crystal & symmetry & method & Zn–neighbour distance averaged over the 4 closest atoms [Å] \\
\hline
CdZn$_3$S$_2$Se$_2$ & Fmm2, no. 42 & DFT (PBE) & 2.429 \\